## In₂S₂Se in I4₁md
LDA results
mean electron mass: 0.23 m_e

## Sr3Ti2PbO9 in P-3m1
r2SCAN results
mean electron mass: 0.52 m_e

## Ca₃HgTe₆Zn₂ in P3m1
r2SCAN results
mean electron mass: 0.14 m_e

## O₅Sc₂Sr₂ in C2/m
mTASK results
remark: doubtful
mean electron mass: 2.11 m_e